| Formula | Symmetry | Case | Theory | Remark | Result |
|---|---|---|---|---|---|
| Hf2CN | C2/m | - | r²SCAN | - | V/N 12.0 Å^3/atom |
| C3 Si2 | Imma | ε_biax = +1.6% in the (010) plane | r²SCAN+D3(BJ)-ATM | doubtful: the k-mesh, or the interpolation on it, may be too coarse | DOS near EF (about ±0.2 eV) 0.208 states/eV per atom |